DFT results

According to PBE, a (001)-oriented surface of rock salt ScS (slab thickness = 15.4 Å) has a density of states N(E) averaged over approximately EF ± 0.2 eV of 0.461 states/eV per atom. According to r²SCAN, AgGa4 [Ccce] has a calculated E_gap of 0.00 eV. At the PET-OMat-S (machine-learned potential) level, zinc blende HfC shows a volume per atom of 16.0 Å³ per atom. According to PBE+D3(BJ), iodine on the chlorine site in H6AlO4Cl [C2/c, #15] (sublattice concentration 1/4) (remark: doubtful: it includes the strain energy of another functional's geometry) has a substitution energy E_sub of 1.03 eV. According to GFN1-xTB (tight binding), a neutral selenium antisite on the sulfur site in ZrSSe [P-6m2, #187] (24 atoms/cell) (remark: doubtful: it relaxed to a cell whose proportions differ from the given one's by over 8%) has a density of states N(E) averaged over approximately EF ± 0.4 eV of 0.618 states/eV per atom. According to PET-OMAD-S+D3(BJ) (machine-learned potential), InGaSSe [Cm, #8] has an E_form of -0.55 eV/atom. According to optB88-vdW, a neutral barium-site vacancy in BaSrZrNbO6 [F-43m, #216] (40-atom supercell, elemental reference states) (remark: doubtful: it includes the strain energy of another functional's geometry) has an E_f of 2.69 eV. At the PBE+D3(BJ) level, an ultrathin sheet of Mn2VSbTe5 [P3m1, #156] (layer count 2) shows a calculated E_gap of 0.00 eV. According to SCAN, InGa2As2Sb [P3m1, #156] has a density of states N(E) averaged over approximately EF ± 0.4 eV of 0.030 states/eV per atom. At the SevenNet-0 (machine-learned potential) level, Cs3Mg3Br7Cl2 [C2/m, #12] shows an isotropic aggregate VS of 1.395 km/s and a Debye temperature derived from elastic moduli of 144.6 K. At the PBE level, Mg3Cd3S3TeSe2 [P31m, #157] shows an E_form of -0.90 eV/atom. According to PBE, gallium on the indium site in L21 LuAu2In (sublattice concentration 1/8) has a density of states N(E) averaged over approximately EF ± 0.4 eV of 0.375 states/eV per atom. According to r²SCAN, an ultrathin sheet of stage-2 lithiated graphite (LiC12) (layer count 2) (remark: doubtful: it includes the strain energy of another functional's geometry) has a cleaving energy of 0.12 J m⁻². At the PBE+D3(BJ) level, a neutral Pt vacancy in PtTe2 [P-3m1] (27-atom cell) shows a density of states N(E) averaged over approximately EF ± 0.4 eV of 0.434 states/eV per atom. According to PBEsol, a (100)-oriented surface of In3PAsSb [Imm2, #44] (slab thickness = 4.4 Å) has an ionization energy of 4.73 eV. At the r²SCAN+D3(BJ)-ATM level, a (010)-oriented surface of In4AlGaAs6 [Cm, #8] (slab thickness = 18.9 Å) shows a calculated E_gap of 0.94 eV.